{"compound": "an N vacancy near the interface of Si3N4 on the polar faces of Al0.25Ga0.75N", "system": "1.2 Å into the amorphous Si3N4 from interface 1, the metal face, (0001), of Al0.25Ga0.75N against Si3N4, at a site bonded to 1 Ga + 2 Si", "method": "HSE06", "remark": "one site in one model; a metastable level; this method missed its lab check", "thermodynamic charge-state transition energy (+3/+2) from the valence band top of Al₀.₂₅Ga₀.₇₅N [eV]": 1.35, "distance below the Al₀.₂₅Ga₀.₇₅N CBM of the Fermi level at which charge states +3 and +2 have equal formation energy [eV]": 2.37, "+3/+2 CTL referenced to the VBM of amorphous Si₃N₄ [eV]": 0.66, "thermodynamic transition level (+3/+2), energy below the conduction band minimum of amorphous Si₃N₄ [eV]": 3.78}
{"compound": "an N dangling bond (backed by two Ga and one Al) near the interface of SiO2 on the polar faces of Al0.25Ga0.75N", "system": "1.1 Å into the Al0.25Ga0.75N from interface 2, the N face, (000-1), of Al0.25Ga0.75N against SiO2", "method": "r²SCAN", "remark": "one site in one model; the same calculation in HSE06 failed its lab check on Si and SiC", "thermodynamic charge-state transition energy (0/-1) from the valence band top of Al₀.₂₅Ga₀.₇₅N [eV]": 1.24}
{"compound": "interstitial H near the Al₂O₃/Al₀.₂₅Ga₀.₇₅N(0001) interface", "system": "5.0 Å into the Al0.25Ga0.75N from interface 2, the N face, (000-1), of Al0.25Ga0.75N against Al2O3, bonded to 1 Ga + 1 N at charge +1, bonded to 1 Al + 2 Ga at charge -1", "method": "HSE06", "remark": "one site in one model; this method missed its lab check", "thermodynamic charge-state transition energy (+1/-1) from the valence band top of Al₀.₂₅Ga₀.₇₅N [eV]": 2.90, "distance below the Al₀.₂₅Ga₀.₇₅N CBM of the Fermi level at which charge states +1 and -1 have equal formation energy [eV]": 0.82, "+1/-1 CTL referenced to the VBM of amorphous Al₂O₃ [eV]": 3.94, "thermodynamic transition level (+1/-1), energy below the conduction band minimum of amorphous Al₂O₃ [eV]": 1.50}